Simulation summary

Calculations on AuBa₂N (R3m, rhombohedral) with optB88-vdW yield an orientationally averaged effective hole mass (harmonic average) of 1.128 m_e.